{"compound": "IrPt2Zn6", "space_group": "C2/m, No. 12", "method": "DFT (r2SCAN)", "ε″ (interband, 3 eV)": 12, "ε″ (interband, 5 eV)": 8.5}
{"compound": "PtIn6Bi2", "space_group": "P-62m, No. 189", "method": "r2SCAN+rVV10", "ε″ (interband, 3 eV)": 12, "ε″ (interband, 5 eV)": 4.0}